At the DFT-HSE06 level, w-AlN (-2.25% uniaxial deformation along [11-20], cell otherwise fixed) shows a calculated band gap of 5.83 eV. In the lab, unstrained AlN (2H, P63mc) shows a band gap of 6.2 eV (direct).
According to DFT-PBEsol, orthorhombic Ti2TaNbAl12 (Pmmm, orthorhombic) (uniaxial [100] strain of +1%) has a calculated band gap of 0.00 eV.
At the DFT-PBEsol level, ZrS2 (I41/amd) shows a crystallographic density D_x of 3.742 g/cm3, an average distance from each atom to its closest neighbor of 2.528 angstrom, a cell length a of 5.047 angstrom, a length of lattice vector c of 10.82 angstrom and a d_min(Zr–any atom) of 2.528 angstrom. In experiments on ZrS2 (phase not stated), the density is 3.87 g/cm³ (hexagonal).
At the DFT-PBE level, tetragonal MnHgS2 (P-4m2, tetragonal) (remark: not the ground state) shows a compression modulus of 56 GPa.
According to DFT-PBEsol, tetragonal PbCaV2O6 (P4/mmm, tetragonal) (remark: doubtful: it includes the strain energy of another functional's geometry) has a heat of formation of -2.59 eV atom⁻¹.
At the DFT-PBEsol level, trigonal Rb2CuSbCl6 (P-3m1, trigonal) (at a pressure of 1.5 GPa) shows a cell length a of 7.017 angstrom, a length of lattice vector c of 5.928 angstrom, a crystallographic density D_x of 3.738 g/cm3, an average distance from each atom to its closest neighbor of 2.727 angstrom, a shortest Sb–neighbor distance in the first coordination shell of 2.622 angstrom and a longest Sb bond length in the first coordination shell of 2.622 angstrom.
According to DFT-PBE, hexagonal Nb2MoN3 (P-6m2, hexagonal) has an electronic density of states near the Fermi level (within about 0.2 eV) of 0.379 states/eV per atom.
According to MACE-MPA-0 (machine-learned potential), cubic Li3In (Fm-3m, cubic) has a Voigt–Reuss–Hill shear modulus of 15.78 GPa, a modulus of elasticity (Hill average) of 38.63 GPa, a C11 of 32.75 GPa, a C12 of 18.64 GPa, a C44 of 26.81 GPa and a ν_VRH of 0.224.
At the DFT-r2SCAN level, CaRuO2Se (P4/mmm) (at 15 GPa) (remark: doubtful) shows a net magnetic moment μ of 0.18 μB per atom.
According to DFT-PBE, orthorhombic NaCoO2 (Pmmn, orthorhombic) (uniaxial [001] strain of +2%) has a maximum local spin moment of 1.599 Bohr magnetons, an E_strained − E_unstrained of 1.938 meV per atom and a longitudinal stress in uniaxial tension (+) or compression (−) of 3.023 GPa.
At the DFT-PBE level, MoAg (Cmmm) (+2.25% shear strain between [010] and [100]) shows an electronic density of states near the Fermi level (within about 0.2 eV) of 0.673 states/eV per atom and an average v_F of 5.640 10⁵ m/s.
At the vdW-DF-C09 level, monoclinic RhPt2Te6 (C2/m, monoclinic) shows a heat of formation of -0.28 eV atom⁻¹.
At the PBE+D3 level, tetragonal BaPbSn2O6 (I-42m, tetragonal) shows a calculated lowest direct band-gap energy E_dir of 1.228 eV.
According to DFT-HSE06, a freestanding sheet of PbO (uniaxial ε = +2% along the shortest lattice translation) has a calculated lowest direct band-gap energy E_dir of 3.535 eV.
According to DFT-PBE, orthorhombic B2AlSb3 (Imm2, orthorhombic) has an average volume per atom of 21.8 A^3/atom.
According to DFT-PBEsol, trigonal MoWSb2 (P-3m1, trigonal) (lattice fixed to that of CrWSb2) has a net magnetic moment μ of 0.05 μB per atom.